Computed values

According to ωB97M-V//r²SCAN+rVV10, the reaction O-[C3H9Si]* + Mo(NtBu)2(NMe2)2 → O-Mo(NtBu)2(NMe2)* + [C3H9Si]NMe2 (Mo(NtBu)2(NMe2)2 = bis(tert-butylimido)bis(dimethylamido)molybdenum) at a full inhibitor layer of (dimethylamino)trimethylsilane (bound by SiMe3(NMe2) + H* → SiC3H9* + C2H7N; 2.8 per nm²) on amorphous SiO2 surface bearing 4.1 OH groups per nm² (1.45 nm² supercell) (remark: not checked against measurements; from a constrained structure, not a true saddle; one patch of a glass that a learned potential made; the slab has a lower form) has an apparent barrier (transition state vs. separated reactants) of 1.57 eV and an ETS − EIS, with the adsorbed state as initial state (IS) of 2.39 eV.

At the optB88-vdW//r²SCAN+rVV10 level, the reaction HfCp(NMe2)3 → Hf(C5H5)(NMe2)2* + NMe2* (HfCp(NMe2)3 = (cyclopentadienyl)tris(dimethylamido)hafnium) at a full inhibitor layer of acetic acid (bound by AcOH → C2H3O2* + ½ H2; 7.6 per nm²), less one molecule per cell, on pristine Ru(0001) (1.57 nm² supercell) (remark: not checked against measurements; from a constrained structure, not a true saddle) shows an apparent barrier (transition state vs. separated reactants) of 3.28 eV, an ETS − EIS, with the adsorbed state as initial state (IS) of 4.09 eV and a change in transition-state energy due to the inhibitor (inhibited − uninhibited, most favorable site on each) of 4.99 eV.

At the rev-vdW-DF2//r²SCAN+rVV10 level, the reaction [C4H9O3P]H* + MoF6 → [C4H9O3P]MoF5* + HF at a full inhibitor layer of butylphosphonic acid (bound by BuPO3H2 + OH* → PC4H10O3* + H2O; 5.4 per nm²), less one molecule per cell, on amorphous Al2O3 surface bearing 7.2 OH groups per nm² (1.11 nm² supercell) (remark: not checked against measurements; from a constrained structure, not a true saddle; one patch of a glass that a learned potential made; the reference layer relaxed to a lower form; the slab has a lower form) shows an apparent barrier (transition state vs. separated reactants) of 0.00 eV and an ETS − EIS, with the adsorbed state as initial state (IS) of 0.64 eV.

At the ωB97M-V//r²SCAN+rVV10 level, the reaction [C2H3O2]* + MoO2(acac)2 → acac* + [C2H3O2]MoO2(acac) (MoO2(acac)2 = bis(acetylacetonato)dioxomolybdenum) at a full inhibitor layer of acetic acid (bound by AcOH + NH2* → C2H3O2* + NH3; 4.3 per nm²) on amorphous Si3N4 with 4.3 NH2 and 4.3 NH per nm² (1.16 nm² cell) (remark: not checked against measurements; a higher saddle may lie on the way; from a constrained structure, not a true saddle; its edge-sharing tetrahedra may be unusually reactive; one patch of a glass that a learned potential made; the slab has a lower form) shows an apparent barrier (transition state vs. separated reactants) of 1.92 eV and an ETS − EIS, with the adsorbed state as initial state (IS) of 3.03 eV.

According to r²SCAN+rVV10, the reaction Ru(tmm)(CO)3 → Ru(tmm)(CO)2* + CO* (Ru(tmm)(CO)3 = tricarbonyl(trimethylenemethane)ruthenium) at a full inhibitor layer of pyridine (bound by pyridine → C5H4N* + ½ H2; 4.7 per nm²) on pristine W(110) (1.48 nm² supercell) (remark: not checked against measurements; a higher saddle may lie on the way; an unconfirmed saddle; the inhibitors move aside, over an unknown barrier) has an apparent barrier (transition state vs. separated reactants) of 2.23 eV, an ETS − EIS, with the adsorbed state as initial state (IS) of 2.72 eV and a change in transition-state energy due to the inhibitor (inhibited − uninhibited, most favorable site on each) of 7.96 eV.